{"formula": "C dangling bond (backed by three C, a C on a Si site of the top layer) with added SH near the interface of SiO2 on the polar faces of 4H-SiC (model 4)", "case": "1.1 Å into the 4H-SiC from interface 1, the Si face, (0001), of 4H-SiC against SiO2", "xc": "TASK", "remark": "one site in one model; one charge is only metastable; a lower structure may be missing; the passivant also bonds to other atoms; its rebonding leaves an atom further out short of a bond; its depth differs with its charge; the same calculation in HSE06 missed its lab check", "transition level above valence band of 4H-SiC (+2/+1) [eV]": -0.43, "transition level above valence band of 4H-SiC (+2/0) [eV]": -0.44}